crystal, system, functional, remark, result
gas-phase ligand substitution of the iridium acetylacetonate complex Ir(acac)(CO)2 with SiH2I2 yielding IrI(CO)2 and SiH2IOC(CH3)(CHC(CH3)(O)), acac: acetylacetonate, PW6B95-D3(BJ)//ωB97X-D3(BJ), not checked against measurements, H(TS) − ΣH(isolated starting reactants) at 298 K for step 2 of 2 on the singlet path 57.4 kJ mol⁻¹
gas-phase ligand exchange between WF6 and AlI3 to form WF5I and AlFI2, -, PW6B95-D3(BJ)//ωB97X-D3(BJ) (ωB97X-V for some structures), "not checked against measurements; the saddle lies below the separated products; part of the path wasn't followed, so the barrier may be higher", H(TS) − ΣH(isolated reactants) at 298 K for the singlet path 18.9 kJ mol⁻¹
gas-phase oxidative addition of H2 to Ni(CO)3 to form NiH2(CO)3, -, PW6B95-D3(BJ)//ωB97X-D3(BJ), the same calculation in ωB97M-V missed its lab check on activation energies, H(TS) − ΣH(isolated starting reactants) at 298 K for step 2 of 2 on the singlet path 158.5 kJ mol⁻¹
gas-phase silylation RhCp(CO)2 + SiH4 → Rh(SiH3)(CO)2 + CpH, -, PW6B95-D3(BJ)//ωB97X-D3(BJ), not checked against measurements; a lower saddle may exist, H(TS) − ΣH(isolated starting reactants) at 298 K for step 2 of 2 on the singlet path 135.0 kJ mol⁻¹
gas-phase ligand exchange between BBr3 and AlH3 to form BHBr2 and AlH2Br, -, r2SCAN-D4//ωB97X-D3(BJ), not checked against measurements, H(TS) − ΣH(isolated starting reactants) at 298 K for step 2 of 2 on the singlet path -116.3 kJ mol⁻¹
gas-phase ligand exchange between WOCl4 and AlH3 to form WH(O)Cl3 and AlH2Cl, -, ωB97M-V//ωB97X-D3(BJ) (ωB97X-V for some structures), not checked against measurements, H(TS) − ΣH(isolated starting reactants) at 298 K for step 2 of 2 on the singlet path -81.4 kJ mol⁻¹
gas-phase ligand exchange Ir(acac)(CO)2 + SiH(CH3)3 → IrH(CO)2 + Si(CH3)3(OC(CH3)(CHC(CH3)(O))), acac: acetylacetonate, PW6B95-D3(BJ)//ωB97X-D3(BJ), not checked against measurements, H(TS) − ΣH(isolated starting reactants) at 298 K for step 2 of 2 on the singlet path 101.7 kJ mol⁻¹
gas-phase ligand exchange between MoF6 and AlH3 to form MoHF5 and AlH2F, -, r2SCAN-D4//ωB97X-D3(BJ), not checked against measurements, H(TS) − ΣH(isolated starting reactants) at 298 K for step 1 of 2 on the singlet path -13.7 kJ mol⁻¹
the gas-phase silylation Ru(MeCp)2 + SiH4 → Ru(MeCp)(SiH3) + MeCpH, MeCpH: 1-methylcyclopentadiene, r2SCAN-D4//ωB97X-D3(BJ), not checked against measurements, H(TS) − ΣH(isolated starting reactants) at 298 K for step 2 of 2 on the singlet path 133.9 kJ mol⁻¹
gas-phase ligand exchange Ti(N(CH3)2)4 + BH3 → TiH(N(CH3)2)3 + BH2N(CH3)2, -, PBE0-D3(BJ)//ωB97X-D3(BJ), not checked against measurements, H(TS) − ΣH(isolated starting reactants) at 298 K for step 2 of 2 on the singlet path -89.4 kJ mol⁻¹
the gas-phase silylation Ir(acac)(CO)2 + SiHCl3 → Ir(SiCl3)(CO)2 + Hacac, "Hacac: acetylacetone (enol), acac: acetylacetonate", r2SCAN-D4//ωB97X-D3(BJ), not checked against measurements, H(TS) − ΣH(isolated starting reactants) at 298 K for step 2 of 2 on the singlet path 82.2 kJ mol⁻¹
the gas-phase ligand exchange Mo(CH2CHCH2)Cp(CO)2 + Al(CH3)3 → Mo(CH2CHCH2)(CH3)(CO)2 + Al(CH3)2Cp, -, PBE0-D3(BJ)//ωB97X-D3(BJ), not checked against measurements, H(TS) − ΣH(isolated starting reactants) at 298 K for step 1 of 2 on the singlet path 141.9 kJ mol⁻¹
gas-phase silyl group transfer between RhCl(CO)2 and SiH2Cl2 producing Rh(SiHCl2)(CO)2 and HCl, -, r2SCAN-D4//ωB97X-D3(BJ), not checked against measurements; a lower saddle may exist, H(TS) − ΣH(isolated starting reactants) at 298 K for step 1 of 2 on the singlet path -41.5 kJ mol⁻¹
gas-phase ligand exchange between Rh(CH2CHCH2)(CO)2 and BH3 to form RhH(CO)2 and BH2CH2CHCH2, -, CCSD(T)//ωB97X-D3(BJ), "not checked against measurements; its basis overbinds saddles with such heavy atoms, so the barrier is probably too low", H(TS) − ΣH(isolated starting reactants) at 298 K for step 1 of 2 on the singlet path -17.1 kJ mol⁻¹
the gas-phase ligand exchange Ir(EtCp)(chd) + Al(CH3)3 → Ir(CH3)(chd) + Al(EtCp)(CH3)2, "chd: 1,3-cyclohexadiene", PBE0-D3(BJ)//ωB97X-D3(BJ), not checked against measurements, H(TS) − ΣH(isolated starting reactants) at 298 K for step 1 of 2 on the singlet path 84.4 kJ mol⁻¹
gas-phase ligand exchange between MoOCl4 and Al(CH3)3 to form MoO(CH3)Cl3 and Al(CH3)2Cl, -, PBE0-D3(BJ)//ωB97X-D3(BJ), not checked against measurements, H(TS) − ΣH(isolated starting reactants) at 298 K for step 2 of 2 on the singlet path -41.4 kJ mol⁻¹
gas-phase reaction Al(CH3CH(CH3)O)(CH3)2 + HOSiH2OSiH2OH → Al(OSiH2OSiH2OH)(CH3CH(CH3)O)(CH3) + CH4, path: direct proton transfer from the second OH; second reactant: a molecular model of a pair of neighbouring silanols; surface modeled: silica, ωB97M-V//ωB97X-D3(BJ), not checked against measurements, H(TS) − ΣH(isolated starting reactants) at 298 K for step 1 of 2 on the singlet path -49.7 kJ mol⁻¹
gas-phase reaction SiCl(CH3)3 + Si(NH2)(OSiH3)3 → Si(CH3)3(NHSi(OSiH3)3) + HCl, second reactant: a molecular model of an amino group on oxide; surface modeled: silicon oxynitride, PW6B95-D3(BJ)//ωB97X-D3(BJ), not checked against measurements, H(TS) − ΣH(isolated starting reactants) at 298 K for step 2 of 2 on the singlet path 7.7 kJ mol⁻¹
gas-phase ligand exchange between WCl6 and BH3 to form WHCl5 and BH2Cl, -, r2SCAN-D4//ωB97X-D3(BJ) (ωB97X-V for some structures), not checked against measurements; one step's saddle wasn't found in DFT, H(TS) − ΣH(isolated starting reactants) at 298 K for step 1 of 2 on the singlet path 15.4 kJ mol⁻¹
gas-phase ligand exchange Ru(CH3)Cp(CO)2 + AlH3 → RuH(CH3)(CO)2 + AlH2Cp, -, PBE0-D3(BJ)//ωB97X-D3(BJ), not checked against measurements, H(TS) − ΣH(isolated starting reactants) at 298 K for step 1 of 2 on the singlet path 38.8 kJ mol⁻¹
gas-phase ligand exchange between TiCl4 and Al(CH3)3 to form Ti(CH3)Cl3 and Al(CH3)2Cl, -, ωB97M-V//ωB97X-D3(BJ), not checked against measurements, H(TS) − ΣH(isolated starting reactants) at 298 K for step 2 of 2 on the singlet path -22.8 kJ mol⁻¹
gas-phase ligand substitution of the iridium acetylacetonate complex Ir(acac)(CO)2 with SiH2Cl2 yielding IrCl(CO)2 and SiH2ClOC(CH3)(CHC(CH3)(O)), acac: acetylacetonate, PW6B95-D3(BJ)//ωB97X-D3(BJ), not checked against measurements, H(TS) − ΣH(isolated starting reactants) at 298 K for step 1 of 2 on the singlet path 80.5 kJ mol⁻¹
gas-phase oxidative addition Rh(EtCp) + SiH2Cl2 → Rh(SiH2Cl)(EtCp)Cl, -, ωB97M-V//ωB97X-D3(BJ), this method missed its lab check on activation energies, H(TS) − ΣH(isolated starting reactants) at 298 K for step 2 of 2 on the singlet path -121.1 kJ mol⁻¹
gas-phase ligand exchange between SiF4 and AlH(CH3)2 to form SiHF3 and Al(CH3)2F, -, PW6B95-D3(BJ)//ωB97X-D3(BJ), not checked against measurements, H(TS) − ΣH(isolated starting reactants) at 298 K for step 1 of 2 on the singlet path -19.1 kJ mol⁻¹
gas-phase ligand exchange between Rh(CH2CHCH2)(CO)2 and AlH3 to form RhH(CO)2 and AlH2(CH2CHCH2), -, CCSD(T)//ωB97X-D3(BJ), "not checked against measurements; its basis overbinds saddles with such heavy atoms, so the barrier is probably too low", H(TS) − ΣH(isolated starting reactants) at 298 K for step 1 of 2 on the singlet path -71.4 kJ mol⁻¹
the gas-phase ligand exchange Pt(acac)2 + Al(CH3)3 → Pt(acac)(CH3) + Al(acac)(CH3)2, acac: acetylacetonate, PW6B95-D3(BJ)//ωB97X-D3(BJ), "not checked against measurements; DFT didn't confirm the whole path; part of the path wasn't followed, so the barrier may be higher", H(TS) − ΣH(isolated reactants) at 298 K for the singlet path -19.9 kJ mol⁻¹
the gas-phase ligand exchange Rh(CH2CHCHCH2)Cp + AlH3 → RhH(CH2CHCHCH2) + AlH2Cp, -, PW6B95-D3(BJ)//ωB97X-D3(BJ), not checked against measurements; one step's saddle wasn't found in DFT, H(TS) − ΣH(isolated starting reactants) at 298 K for step 1 of 2 on the singlet path 10.3 kJ mol⁻¹
the gas-phase oxidative addition MoI4 + SiH4 → MoH(SiH3)I4, -, r2SCAN-D4//ωB97X-D3(BJ), "the same calculation in ωB97M-V missed its lab check on activation energies; part of the path wasn't followed, so the barrier may be higher", H(TS) − ΣH(isolated reactants) at 298 K for the singlet path 148.2 kJ mol⁻¹
gas-phase ligand exchange RuCp2 + AlCl3 → RuCpCl + AlCpCl2, -, PBE0-D3(BJ)//ωB97X-D3(BJ), not checked against measurements, H(TS) − ΣH(isolated starting reactants) at 298 K for step 1 of 2 on the singlet path 57.3 kJ mol⁻¹
gas-phase reaction Ru(C2H5)Cp(CO)2 + SiCl(OSiH3)3 → RuCpCl(CO)2 + Si(OSiH3)3(CH2CH3), second reactant: a molecular model of a chloride; surface modeled: silica, r2SCAN-D4//ωB97X-D3(BJ), not checked against measurements, H(TS) − ΣH(isolated starting reactants) at 298 K for step 1 of 2 on the singlet path 165.2 kJ mol⁻¹